[PET-OMAD-S (machine-learned potential)] BiScSb2Se2Te4, atomically thin sheet: energy of mixing from BiSb3Se2Te4 and BiSc3Se2Te4 as such sheets = -3.042 meV/atom
[PBEsol] Pt2Pd4GeSi2 (Amm2) (remark: doubtful: it includes the strain energy of another functional's geometry): formation energy = -0.61 eV/atom